DFT results

When a (010) slab of W2AuBiO8 in C2/m is calculated with HSE06, with the vacuum from r2SCAN+rVV10, the ionisation energy by HSE06 is 5.61 eV and the electron affinity by HSE06 at the most stable face is 2.27 eV. We ran HSE06, as a correction to r2SCAN+rVV10 on a (11-20) slab of GaZnAsS in R3m and found that its ionisation energy by HSE06 is 5.51 eV and its electron affinity by HSE06 at the most stable face is 3.47 eV. When a (102) slab of Ti3GeO8 in P2/m (against: GaAs) is calculated with HSE06, as a correction to r2SCAN, the ionisation energy by HSE06 is 8.32 eV and the electron affinity by HSE06 is 5.12 eV. When a (010) slab of Cd2HgTe3 in Cc is calculated with HSE06, as a correction to r2SCAN+rVV10, the ionisation energy by HSE06 is 5.54 eV and the electron affinity by HSE06 is 4.42 eV.